Calculated properties

r2SCAN+U predicts that FeVP₂O₈F₂ in No. 2 has an elastic stiffness constant C45 of 29.1 GPa, an elastic stiffness constant C46 of 25.3 GPa and an elastic stiffness constant C56 of 17.4 GPa.